First-principles data

When the gas-phase proton-transfer reaction WBr5 + N2H4 → W(NH2NH)Br4 + HBr is calculated with ωB97X-D3(BJ), the W-N distance (new bond in the first product) is 1.96 Å, the W-N Mayer bond order (new bond in the first product) is 1.63, the Hirshfeld charge on the W in the first product is 0.43 e, the H-Br distance (new bond in the second product) is 1.42 Å and the H-Br Mayer bond order (new bond in the second product) is 0.99.

When the gas-phase protolysis WH2Cp2 + (CH3)2NNH2 → WH(CH3N(CH3)NH)Cp2 + H2 is calculated with ωB97X-D3(BJ), the W-N distance (new bond in the first product) is 2.04 Å, the W-N Mayer bond order (new bond in the first product) is 0.98, the Hirshfeld charge on the W in the first product is 0.31 e, the H-H distance (new bond in the second product) is 0.76 Å and the H-H Mayer bond order (new bond in the second product) is 1.00.